DFT results

- near-interface oxygen vacancy in a-ZrO₂/a-SiO₂, z = 5.6 Å into a-SiO₂ (z = 0 at interface 2), bonding neighbors: 2 Si: HISS (remark: one site in one model; shallow levels aren't counted; includes a wider rearrangement of the stack) stable charge state q at EF = EV (amorphous ZrO₂) 2 e, equilibrium charge state at EF = EC in a-ZrO₂ 0.00 e
- Zr-on-Al substitutional defect near the amorphous ZrO₂/amorphous Al₂O₃ heterointerface, z = 0.8 Å into a-Al₂O₃ (z = 0 at interface 1), bonding neighbors: 5 O: HISS (remark: one site in one model; shallow levels aren't counted; includes a wider rearrangement of the stack) stable charge state q at EF = EV (amorphous ZrO₂) 1 e, equilibrium charge state at EF = EC in a-ZrO₂ -1 e